DFT results

MnFeCo6 (Amm2) by r²SCAN => mass density 8.49 g/cm³, ΔE vs. competing phases 10 meV/atom, cohesive energy 4.62 eV atom⁻¹, total DOS at the Fermi energy 0.70 per eV per atom
CaPt3B (P4mm) by Ziman's formula (on r2SCAN's electron-phonon coupling, with PBEsol's spin-orbit correction) => (1/ρ)(dρ/dT) of the phonon-limited resistivity at 300 K in r2SCAN with any SOC correction 0.371 % per K
TaNb2B6 (P6/mmm), (11-26) surface by r2SCAN+rVV10 => vacuum work function 4.3 eV
Tc2N (P63/mmc), (0001) surface by r²SCAN => vacuum work function 5.8 eV
Tl4As2S5 (Cm) by HSE06+D3 => volume per atom 26 Å³/atom
Al2GeSe (I-42d) by G0W0 from r2SCAN (with r2SCAN's spin-orbit coupling added) => calculated minimum direct band gap (G0W0+SOC) 2.21 eV, calculated minimum direct gap minus fundamental gap from G0W0 with spin-orbit coupling 0.12 eV
Ag2CdSiTe4 (I-42m) by perturbation theory (r2SCAN) => ion-clamped dielectric constant passed to AMSET 9.4
Cu6CrO8Br (Fm-3m), element: O, hole: whole by r2SCAN+U, with a whole hole (remark: may be 1 to 2 eV off in a magnet with no gap) => O K-edge position E0 (first inflection, r2SCAN+U) 529.3 eV, r2SCAN+U first-peak energy in O K-edge XAS 530 eV, position of the most intense O K-edge XANES peak (r2SCAN+U) 535.6 eV
Bi3ScS6 (P21/m) by r2SCAN+rVV10 => volume per atom 23 Å³/atom
VOF2 (Cc) by Boltzmann equation in the hybrid HSE06 => HSE06 BTE fraction of phonon thermal conductivity arising from intermode tunneling at 300 K 6.08 %, avg. phonon linewidth/frequency (300 K, BTE, HSE06) 2.40 %
Sc3AsS2 (C2/m), spin-orbit: if heavy by r2SCAN with the coupling to phonons => r2SCAN electronic specific heat coefficient γ, including any spin-orbit correction 9.11 mJ/(mol K²)
V3P (P4_2/n) by r²SCAN => rms Fermi velocity 1.58 10⁵ m/s, intraband plasma frequency for a-axis polarisation 1.81 eV, plasma frequency along the b axis 1.81 eV, plasma energy along the c direction 1.73 eV
CaWN3 (C2/m) by r²SCAN => calculated VBM–CBM gap 0.8 eV
La3ZnO (Cmcm) by r2SCAN+rVV10 => G 26 GPa, Young's modulus 69 GPa
Tb6Ni2Hg (Immm) by r²SCAN => mass density 9.40 g/cm³, ΔE vs. competing phases 7 meV/atom, total DOS at the Fermi energy 0.83 per eV per atom
CuTaO3F (P-1) by r2SCAN+U => maximum atomic magnetic moment μ_max 0.75 μ_B, magnetisation μ0M 0.00 T, ferromagnetic stabilization energy relative to the lowest competing magnetic order -4 meV per magnetic atom
AgCdAlTe3 (Cm) by strained cells' stresses (r2SCAN+rVV10) => longitudinal modulus M passed to AMSET 67 GPa
Mn14FeGa (Cmmm), (110) surface by r²SCAN => surface energy σ 1.7 J/m²
CaBeSe2 (Fdd2) by r²SCAN => G 29 GPa, Young's modulus 73 GPa
CdZnSn2As4 (I-4) by r2SCAN+rVV10 => lattice contribution to the thermal conductivity at 300 K, maximized over direction (Boltzmann equation, r2SCAN functional) 10.17 W m⁻¹ K⁻¹
Hf3NbC2N2 (R-3m), (01-18) surface by r²SCAN => surface energy σ 1.7 J/m²
chalcopyrite ZnSiAs2 by r²SCAN => mass density 4.71 g/cm³, ΔE vs. competing phases -106 meV/atom, cohesive energy 3.25 eV atom⁻¹; vs expt.: density = 4.7 g/cm³ (chalcopyrite)
MnIr2 (I4/mmm) by r2SCAN+rVV10 => formation enthalpy -0.3 eV atom⁻¹
Tc4Al11 (111) (P-1) by r²SCAN => surface energy σ 1.8 J/m²